When NaLaPb2O6 in I-42m (same cell size and shape as NaLaSn2O6) is calculated with DFT (PBE), the electron effective mass m* is 0.20 m_e.